Calculated properties

A neutral O vacancy in MgK2C2O6 (No. 166) (33-atom cell, μ_i = μ_i(pure element)) was studied in MACE-MPA-0 (machine-learned potential), where its ΔE_f equals 5.23 eV.
Within HSE06 hybrid DFT, the neutral H interstitial in K2NaCdF6 (potassium sodium cadmium fluoride) (No. 87) (cell size N_atoms = 30) (remark: doubtful: the average over energy may be far from the value at the Fermi level itself, and can even change the other way) is found to have a density of states within about 0.4 eV of the Fermi energy of 0.395 states/eV per atom.
Within PET-MAD-S 1.6 (machine-learned potential), ordered In0.75Ga0.25Te (No. 166) (remark: without LO-TO splitting) is found to have an ω_max(Γ) of 131 cm⁻¹.
the Zn4CdSe3Te2 (0 1 0) surface (No. 44) (4.2 Å thin film) was studied in GGA-PBEsol, where its surface energy per unit area equals 0.30 J m-2.
the intermetallic MgTi (1 0 1) surface (No. 129) (10.9 Å thin film) was studied in r2SCAN meta-GGA, where its density of states within about 0.2 eV of the Fermi energy equals 0.678 states/eV per atom.
Within GGA-PBEsol, intermetallic La4Ag3Cu (No. 123) is found to have an E_form of -0.19 eV/atom.
A neutral Ti vacancy (15-fold site) in intermetallic Ti6V7 (No. 166) (cell size N_atoms = 52) was studied in GGA-PBEsol, where its density of states within about 0.4 eV of the Fermi energy equals 1.720 states/eV per atom.
Within r2SCAN meta-GGA, the intermetallic TiFePt2 (1 0 0) surface (No. 139) (7.7 Å thin film) (remark: doubtful) is found to have a surface energy per unit area of 2.48 J m-2.
Within HISS, the Zr2N2O (1 0 0) surface (No. 139) (6.0 Å thin film) is found to have a theoretical band gap of 3.99 eV.
Within RS-DDH, a Cr dopant on an Ag site in delafossite InAgO2 (Cr doping level: 7.69%) (remark: doubtful: differences from other cells or methods may come from unequal k-meshes, smearings or other settings) is found to have a largest atomic spin magnetic moment of 3.369 μB.
the Ga6P5As (10-10) surface (No. 157) (17.4 Å thin film) was studied in GGA-PBEsol, where its surface energy per unit area equals 0.78 J m-2.
the intermetallic Ca2Ni2Zn (1 0 0) surface (No. 71) (6.1 Å thin film) was studied in HSE03 (remark: doubtful), where its WF equals 3.25 eV.